First-principles data

crystal & symmetry & case & theory & calculated band gap [eV] & measured \\
\hline
cubic Fe₃Al (triiron aluminide) & Fm3̄m & -2.4% uniaxial deformation along [111] & HISS & 0.00 & unstrained Fe3Al (Fm-3m): band gap = 0 eV (metallic, no gap) \\